DFT results

| compound | symmetry | case | functional | net magnetic moment [μB per atom] |
|---|---|---|---|---|
| (110) Ga3Co2Mn surface | No. 123 | 3.9 Å thick film | GGA-PBEsol | 0.91 |
| (100) Fe2YBSi surface | No. 107 | 3.7 Å thick film | r²SCAN | 0.85 |